First-principles data

In3Al2P3Sb2 (space group R3m), on the lattice of In3Al2As3Sb2; DFT (LDA); calculated band gap 0.00 eV
Hf2PdAg (space group Fm-3m); DFT (PBEsol); lowest optical phonon at the zone centre (negative if imaginary) 66.00 cm⁻¹
CdCu2O3 (space group Pmmn, #59); HSE03 (remark: doubtful: a missing or small moment may come from starting with too little spin, or none); density of states within about 0.4 eV of the Fermi level 0.225 states/eV per atom
Ti2PtPdGa2 (space group P-6m2, #187), under 4 GPa pressure; DFT (PBEsol); volume 14.5 Å³/atom
Pt3In2S2 (space group R-3m, #166); vdW-DF3-opt1; calculated band gap 0.00 eV
InGa4As2Sb3 (space group Imm2, #44), (001) in-plane biaxial strain of +2%; DFT (LDA); energy relative to the unstrained cell 5.821 meV/atom; mean in-plane stress, positive in tension 1.704 GPa
cubic perovskite cesium metatantalate; DFT (r2SCAN); volume 13.9 Å³/atom
ZrTiV4 (space group F-43m); mBEEF; density of states within about 0.2 eV of the Fermi level 2.025 states/eV per atom
Mg2CdZnO4 (space group Cm, #8); r2SCAN+D3(BJ)-ATM; static permittivity 7.5
In4BiSb3 (space group I4mm, #107); rVV10; density of states within about 0.2 eV of the Fermi level 0.329 states/eV per atom
BaPdGaSi2 (space group I4mm); WC; density of states within about 0.2 eV of the Fermi level 0.320 states/eV per atom
Sr2Li2CoO2S2 (space group I4/mmm, #139); MACE-MPA-0 (machine-learned potential) (remark: doubtful: it relaxed to a cell whose proportions differ from the given one's by over 8%); volume 16.1 Å³/atom